| Formula | Symmetry | Case | Theory | Remark | Result |
|---|---|---|---|---|---|
| AlSiTe | R-3m | - | r2SCAN+rVV10 | - | maximum phonon frequency 487 cm⁻¹; ⟨ωph⟩ 233 cm⁻¹; first-moment Debye temperature 447 K; widest gap in the phonon density of states 52 cm⁻¹; phonon zero-point energy EZP 43.3 meV per atom; specific heat cv at 298 K 0.360 J/g·K |
| Ba3Cu3Sc4O12 | I4/mcm | - | DFT-r2SCAN | - | one-dimensional rms displacement of Ba atoms at 298 K 0.094 Å; one-dimensional rms displacement of Cu atoms at 298 K 0.074 Å; one-dimensional rms displacement of Sc atoms at 298 K 0.064 Å; one-dimensional rms displacement of O atoms at 298 K 0.090 Å |
| Zn4B6O12Se | I-43m | - | DFT-r2SCAN | signs depend on the cell's orientation | electronic EO coefficient r41^el -0.29 pm/V |
| scheelite-type zirconium silicate | - | for T = 600 K | DFT-r2SCAN | - | lattice thermal conductivity along the a axis 8.9 W/(m K); b-axis lattice thermal conductivity 8.9 W/(m K); κL along c 6.0 W/(m K) |
| Cu2HgI4 | P-42m | - | r2SCAN and r2SCAN+rVV10 | - | static dielectric constant 9.6 |
| Bi2SeS2 | Immm | - | HSE06 + spin-orbit coupling | - | undoped Seebeck coefficient α at 300 K (scattering rate ∝ DOS) -25 μV K⁻¹; undoped Seebeck coefficient α at 600 K (scattering rate ∝ DOS) -92 μV K⁻¹; undoped Seebeck coefficient α at 900 K (scattering rate ∝ DOS) -121 μV K⁻¹ |
| YCuS2 | Pnma | for T = 300 K | DFT-r2SCAN | - | wavenumber below which modes carry 50% of the heat in a polycrystal with 100 nm grains 49 cm⁻¹; wavenumber below which modes carry 90% of the heat in a polycrystal with 100 nm grains 156 cm⁻¹ |
| Y6AsO12 | R-3 | - | DFT-r2SCAN | - | 298 K rms displacement ⟨u_c²⟩^(1/2) of yttrium atoms 0.071 Å; r.m.s. amplitude of thermal vibration of Y transverse to the c-axis at T = 298 K 0.077 Å; 298 K rms displacement ⟨u_c²⟩^(1/2) of arsenic atoms 0.059 Å; r.m.s. amplitude of thermal vibration of As transverse to the c-axis at T = 298 K 0.062 Å; 298 K rms displacement ⟨u_c²⟩^(1/2) of oxygen atoms 0.080 Å; r.m.s. amplitude of thermal vibration of O transverse to the c-axis at T = 298 K 0.083 Å |
| zircon lutetium orthovanadate | - | - | DFT-r2SCAN | - | frequency of the most intense IR-active phonon 799 cm⁻¹; absolute infrared intensity of the most intense band 2851 km/mol; sum of infrared (IR) band intensities 5544 km/mol; max. polar LO freq. 972 cm⁻¹ |
| Cd4Te2SeS | I-42m | - | r2SCAN and r2SCAN+rVV10 | - | static dielectric constant 10.3 |
| lithium triniobate | C2/c | for T = 300 K | DFT-r2SCAN | - | a-axis lattice thermal conductivity of a single 100 nm grain 2.1 W/(m K); κL along b in a single 100 nm grain 1.8 W/(m K); intragrain lattice thermal conductivity along c for a grain size of 100 nm 2.6 W/(m K) |
| La2HfO5 | Pnma | for T = 300 K | DFT-r2SCAN | - | frequency at which the normalised accumulated lattice thermal conductivity reaches 50% 46 cm⁻¹; frequency at which the normalised accumulated lattice thermal conductivity reaches 90% 135 cm⁻¹ |